When Ga2Co2Fe2NbZr (space group P-4m2) is calculated with r2SCAN+rVV10, the largest site-resolved magnetic moment is 1.76 Bohr magnetons, the μ_0M_s is 0.00 T, the magnitude of the spin polarization at the Fermi level is 0.00 % and the energy gain of the FM state over the most stable alternative spin configuration is -122 meV per magnetic atom. When ordered MoOBr0.5Cl2.5 (space group P21) is calculated with r2SCAN+U+rVV10, the largest site-resolved magnetic moment is 0.42 Bohr magnetons, the μ_0M_s is 0.00 T and the energy gain of the FM state over the most stable alternative spin configuration is -1 meV per magnetic atom. When NiAgPS4 (space group Pnma) is calculated with r2SCAN+rVV10, the largest site-resolved magnetic moment is 1.40 Bohr magnetons, the μ_0M_s is 0.00 T and the energy gain of the FM state over the most stable alternative spin configuration is -14 meV per magnetic atom. We ran r2SCAN meta-GGA on Cu2VO5 (space group Pnma) and found that its largest site-resolved magnetic moment is 0.68 Bohr magnetons, its μ_0M_s is 0.12 T and its energy gain of the FM state over the most stable alternative spin configuration is 3.9 meV per magnetic atom. We ran r2SCAN meta-GGA on TiCaSe2 (space group P21/m) and found that its largest site-resolved magnetic moment is 1.25 Bohr magnetons, its μ_0M_s is 0.00 T, its magnitude of the spin polarization at the Fermi level is 12 % and its energy gain of the FM state over the most stable alternative spin configuration is -61 meV per magnetic atom. When Mn3O2S (space group C2/m) is calculated with r2SCAN meta-GGA, the largest site-resolved magnetic moment is 4.08 Bohr magnetons, the μ_0M_s is 0.00 T and the energy gain of the FM state over the most stable alternative spin configuration is -215.5 meV per magnetic atom. When VPtSbS6 (space group P-1) is calculated with HSE06+D3, the largest site-resolved magnetic moment is 1.70 Bohr magnetons, the μ_0M_s is 0.00 T and the energy gain of the FM state over the most stable alternative spin configuration is -11 meV per magnetic atom. We ran r2SCAN+rVV10 on Co2Te3 (space group P63/mcm) and found that its largest site-resolved magnetic moment is 1.21 Bohr magnetons, its μ_0M_s is 0.06 T, its magnitude of the spin polarization at the Fermi level is 38 % and its energy gain of the FM state over the most stable alternative spin configuration is -16.6 meV per magnetic atom. When Gd5Si3B (space group P63/mcm) is calculated with r2SCAN meta-GGA, the largest site-resolved magnetic moment is 7.23 Bohr magnetons, the μ_0M_s is 1.27 T, the magnitude of the spin polarization at the Fermi level is 16 % and the energy gain of the FM state over the most stable alternative spin configuration is -12 meV per magnetic atom. When Fe12V5O30P (space group C2) is calculated with r2SCAN+U, the largest site-resolved magnetic moment is 3.97 Bohr magnetons. We ran r2SCAN meta-GGA on Tc4Ti6Sr15O35 (space group Immm) and found that its largest site-resolved magnetic moment is 1.45 Bohr magnetons, its μ_0M_s is 0.00 T and its energy gain of the FM state over the most stable alternative spin configuration is -348 meV per magnetic atom. We ran r2SCAN+U on CaFe2TeO6 (space group Cmc21) and found that its largest site-resolved magnetic moment is 3.76 Bohr magnetons, its μ_0M_s is 0.00 T and its energy gain of the FM state over the most stable alternative spin configuration is -197.3 meV per magnetic atom. We ran HSE06+D3 on ruthenium trioxide (space group P21) and found that its largest site-resolved magnetic moment is 0.66 Bohr magnetons, its μ_0M_s is 0.00 T and its energy gain of the FM state over the most stable alternative spin configuration is -62 meV per magnetic atom. We ran r2SCAN meta-GGA on CrHf4C5 (space group I4/m) and found that its largest site-resolved magnetic moment is 2.18 Bohr magnetons, its μ_0M_s is 0.00 T, its magnitude of the spin polarization at the Fermi level is 0.00 % and its energy gain of the FM state over the most stable alternative spin configuration is -38 meV per magnetic atom. We ran r2SCAN+U on V5Mg11O16 (space group P4/mmm) and found that its largest site-resolved magnetic moment is 2.17 Bohr magnetons, its μ_0M_s is 0.00 T and its energy gain of the FM state over the most stable alternative spin configuration is -321 meV per magnetic atom. When Ti2SeS2 (space group C2/m) is calculated with r2SCAN+rVV10, the largest site-resolved magnetic moment is 0.47 Bohr magnetons, the μ_0M_s is 0.00 T, the magnitude of the spin polarization at the Fermi level is 0.00 % and the energy gain of the FM state over the most stable alternative spin configuration is -8 meV per magnetic atom. When Cu2ZnMnAs2O8 (space group C2/m) is calculated with HSE06 hybrid DFT, the largest site-resolved magnetic moment is 4.26 Bohr magnetons, the μ_0M_s is 0.00 T and the energy gain of the FM state over the most stable alternative spin configuration is -2 meV per magnetic atom. When infinite-layer NiLaO2 is calculated with r2SCAN meta-GGA, the largest site-resolved magnetic moment is 0.97 Bohr magnetons, the μ_0M_s is 0.00 T, the magnitude of the spin polarization at the Fermi level is 0.00 % and the energy gain of the FM state over the most stable alternative spin configuration is -76 meV per magnetic atom. We ran r2SCAN meta-GGA on Sc2CuO4 (space group P21/c) and found that its largest site-resolved magnetic moment is 0.63 Bohr magnetons. When CrNiSi2 (space group P21) is calculated with r2SCAN meta-GGA, the largest site-resolved magnetic moment is 0.47 Bohr magnetons and the magnitude of the spin polarization at the Fermi level is 0.00 %. When Sr2AlGeRu2O10 (space group P2/c) is calculated with r2SCAN meta-GGA, the largest site-resolved magnetic moment is 1.10 Bohr magnetons, the μ_0M_s is 0.00 T and the energy gain of the FM state over the most stable alternative spin configuration is -89 meV per magnetic atom. We ran r2SCAN meta-GGA on Co3Mg3Sc2 (space group P4/mmm) and found that its largest site-resolved magnetic moment is 1.40 Bohr magnetons, its μ_0M_s is 0.00 T, its magnitude of the spin polarization at the Fermi level is 0.00 % and its energy gain of the FM state over the most stable alternative spin configuration is -33 meV per magnetic atom. When FeGa4 (space group Im-3m) is calculated with r2SCAN meta-GGA, the largest site-resolved magnetic moment is 1.91 Bohr magnetons, the μ_0M_s is 0.25 T, the magnitude of the spin polarization at the Fermi level is 66 % and the energy gain of the FM state over the most stable alternative spin configuration is 215.6 meV per magnetic atom. When Ni4AlS4 (space group P-43m) is calculated with r2SCAN meta-GGA, the largest site-resolved magnetic moment is 0.89 Bohr magnetons, the μ_0M_s is 0.34 T, the magnitude of the spin polarization at the Fermi level is 4 % and the energy gain of the FM state over the most stable alternative spin configuration is 17.6 meV per magnetic atom. When BaVS3 (space group Cmcm) is calculated with r2SCAN+U+rVV10, the largest site-resolved magnetic moment is 1.02 Bohr magnetons, the μ_0M_s is 0.00 T and the energy gain of the FM state over the most stable alternative spin configuration is -1 meV per magnetic atom. When Fe16Nb15Sb16 (space group P-42m) is calculated with r2SCAN meta-GGA (remark: the magnetic order is undecided), the largest site-resolved magnetic moment is 1.55 Bohr magnetons, the μ_0M_s is 0.00 T, the magnitude of the spin polarization at the Fermi level is 0.00 % and the energy gain of the FM state over the most stable alternative spin configuration is -20 meV per magnetic atom. When VAlO3 (space group R-3) is calculated with r2SCAN+U (remark: the magnetic order is undecided), the largest site-resolved magnetic moment is 1.49 Bohr magnetons and the μ_0M_s is 0.00 T. When SrIn2RuO6 (space group R3) is calculated with r2SCAN meta-GGA (remark: the magnetic order is undecided), the largest site-resolved magnetic moment is 1.36 Bohr magnetons, the μ_0M_s is 0.19 T, the magnitude of the spin polarization at the Fermi level is 97 % and the energy gain of the FM state over the most stable alternative spin configuration is 0.0 meV per magnetic atom. When NiBi3O6 (space group P-1) is calculated with r2SCAN+U+rVV10 (remark: the magnetic order is undecided), the largest site-resolved magnetic moment is 1.69 Bohr magnetons, the μ_0M_s is 0.05 T and the energy gain of the FM state over the most stable alternative spin configuration is 0.0 meV per magnetic atom. We ran r2SCAN meta-GGA on Ga2Mn3CrHf6N2 (space group Imma) (remark: the magnetic order is undecided) and found that its largest site-resolved magnetic moment is 3.39 Bohr magnetons, its μ_0M_s is 0.00 T and its magnitude of the spin polarization at the Fermi level is 0.00 %. We ran r2SCAN meta-GGA on Fe3ScC (space group Pm-3m) (remark: the magnetic order is undecided) and found that its largest site-resolved magnetic moment is 2.02 Bohr magnetons, its μ_0M_s is 0.00 T, its magnitude of the spin polarization at the Fermi level is 0.00 % and its energy gain of the FM state over the most stable alternative spin configuration is -20 meV per magnetic atom. When NiPt2Cd (space group P4/mmm) is calculated with r2SCAN meta-GGA (remark: the magnetic order is undecided), the largest site-resolved magnetic moment is 0.90 Bohr magnetons, the μ_0M_s is 0.23 T, the magnitude of the spin polarization at the Fermi level is 46 % and the energy gain of the FM state over the most stable alternative spin configuration is 3 meV per magnetic atom.